DFT results

| compound | symmetry | method | average volume per atom [A^3/atom] |
|---|---|---|---|
| orthorhombic Sc<sub>3</sub>Mg<sub>2</sub>Ni<sub>2</sub> | Cmmm, no. 65 | DFT (r2SCAN) | 19 |
| FeAl2I8 | C2/m | r2SCAN+U+rVV10 | 39 |
| monoclinic CuInZrS<sub>3</sub> | P2<sub>1</sub>/m, no. 11 | DFT (r2SCAN) | 22 |
| tetragonal Ca<sub>2</sub>PtGe<sub>2</sub> | P4/mbm, no. 127 | DFT (r2SCAN) | 21 |
| orthorhombic EuLu<sub>2</sub>O<sub>4</sub> | Pnma, no. 62 | DFT (r2SCAN) | 14 |
| monoclinic Ca<sub>3</sub>Mg<sub>3</sub>Zn | P2<sub>1</sub>/m, no. 11 | DFT (r2SCAN) | 29 |
| trigonal SrAlPuO<sub>6</sub> | P-31c, no. 163 | DFT (r2SCAN) | 14 |
| monoclinic NiTaO<sub>4</sub> | P2/c, no. 13 | r2SCAN+U | 10 |
| Ti3Co4Zn | R-3m | DFT (r2SCAN) | 13 |
| hexagonal LaPtBi | P6<sub>3</sub>mc, no. 186 | r2SCAN+rVV10 | 26 |
| monoclinic TaNbSe<sub>4</sub> | C2/m, no. 12 | r2SCAN+rVV10 | 22 |
| Sr5Ga2As | I4/mcm | DFT (r2SCAN) | 33 |